Simulation summary

LaY₅Cu₄ (space group No. 83) by r2SCAN => net magnetization 0.00 μ_B/atom
Ho₃Au₃Sb₄ (space group No. 220) by HSE06 (remark: 4f levels left out) => calculated direct band gap 1.14 eV